According to RPBE ΔSCF on r²SCAN+rVV10 geometries, a surface Mo atom (bonded to H, 2 O and 10 Mo; 1.1 Å below the adsorbate-free surface's top heavy atom) beside reacted B2H6 (split into B2H5 (on Mo and O) and H (on Mo)) on Mo(110), with half a layer of O in threefold hollows (2×1) (coverage 0.89 per nm²) (remark: its lab check passed, but had no case like this; other products may be lower) has a Mo 3d5/2 BE (vs. EF, one-point calibration to experiment) of 228.26 eV and a Mo 3d5/2 core-level shift with respect to the substrate line of 0.37 eV.